Calculated properties

crystal, case, functional, remark, energy to detach one atom as an isolated adatom [eV]
3-atom Ni cluster adsorbed on Si(111) whose top Si atoms each carry one CH3, "lowest-lying isomer found, unreacted with the support", rev-vdW-DF2, the same calculation in r2SCAN+rVV10 missed its lab check; an atom lies within the surface; may include a change of the surface itself; the lowest form lies wholly beneath the top layer; a much lower form may have been missed; the flat form isn't level, 0.43